Computed values

Formula  Case  Method  Remark  Result
zinc-blende GaAs  pair made of Te on the As site and O on the As site, q = +1, S = 1/2, approximately C1 symmetry  PBEsol on HSE06 geometries  this charge is never the stable one  total spin population on the As atoms 0.34 electrons; total spin population on the Ga atoms 0.56 electrons; total spin population on the O atoms 0.08 electrons; total spin population on the Te atoms 0.01 electrons
rutile GeO2  As on the Ge site, charge 0, spin 1/2, about D2h symmetry  r²SCAN on HSE06 geometries  this charge is never the stable one  total spin population on the As atoms 0.27 electrons; total spin population on the Ge atoms 0.11 electrons; total spin population on the O atoms 0.62 electrons